RbHg2 [Imma] by PBEsol => energy of formation -0.26 eV/atom
ordered W0.5Mo0.5O3 [Amm2, no. 38] by LDA (remark: doubtful: it includes the strain energy of another functional's geometry) => energy of formation -2.32 eV/atom
NiRuGe2 [P2_1/m, no. 11] by r2SCAN (remark: doubtful: it includes the strain energy of another functional's geometry) => energy of formation -0.25 eV/atom
ZrTe2 [P-3m1, no. 164], ultrathin sheet, 1 layer by MACE-MPA-0 (machine-learned potential) (remark: doubtful: it includes the strain energy of another functional's geometry) => energy of formation -0.89 eV/atom
MoCrRe2O12 [I4/mmm, no. 139] by PBEsol => energy of formation -1.71 eV/atom
SrCaPb2Ti4O12 [I4/mmm] by r2SCAN => energy of formation -2.97 eV/atom
orthorhombic MgSiN2 [Pna2_1, no. 33] by PBE => energy of formation -1.19 eV/atom
PdCoSi2 [P2_1, no. 4] by PBE => energy of formation -0.39 eV/atom
BiSbSTe2 [R3m, no. 160], ultrathin sheet, 1 layer by PBEsol+D3 (remark: doubtful: it includes the strain energy of another functional's geometry) => energy of formation -0.11 eV/atom
Al6As5P [Cm, no. 8] by PBEsol (remark: doubtful: it includes the strain energy of another functional's geometry) => energy of formation -0.45 eV/atom
Ag2Na4SbAs [Amm2, no. 38] by LDA => energy of formation -0.38 eV/atom
HfTeO5 [Pnma, no. 62] by SevenNet-l3i5 (machine-learned potential) => energy of formation -1.88 eV/atom
Nb4K2RbCsO12 [I4/mmm, no. 139] by BLYP (remark: doubtful: it includes the strain energy of another functional's geometry) => energy of formation -2.58 eV/atom
AlScGa2O6 [R3, no. 146] by PBEsol => energy of formation -2.64 eV/atom
Sc3La [Pm-3m, no. 221] by LDA => energy of formation 0.09 eV/atom
ordered Ga0.5Al0.5Sb [Cm, no. 8] by LDA (remark: doubtful: it includes the strain energy of another functional's geometry) => energy of formation -0.17 eV/atom
ordered PbSe0.8Te0.2 [C2/m, no. 12] by PBEsol => energy of formation -0.50 eV/atom
Al2GaIn2PAs4 [Cm, no. 8] by PBEsol+D3(BJ) (remark: doubtful: it includes the strain energy of another functional's geometry) => energy of formation -0.23 eV/atom
Sr5Si2Se [P4/mmm] by PET-MAD-S 1.6 (machine-learned potential) => energy of formation -0.72 eV/atom
Bi3Sb3SeS2Te6 [Cm, no. 8] by LDA => energy of formation -0.29 eV/atom
LuYSi2O7 [C2, no. 5] by PBE => energy of formation -3.23 eV/atom
ordered Ge1.5Si1.5N4 [Pm, no. 6] by SevenNet-l3i5 (machine-learned potential) => energy of formation -0.58 eV/atom
Zr5HfSi2O16 [I-4m2, no. 119] by PBEsol => energy of formation -3.39 eV/atom
CuNa2F4 [P2_1/c, no. 14] by r2SCAN => energy of formation -2.51 eV/atom